Within DFT-r2SCAN, MgMn4GaC2 (P-6m2) is found to have an interband part of Im ε(ω) at a photon energy of 3 eV of 12 and an interband part of Im ε(ω) at a photon energy of 5 eV of 12.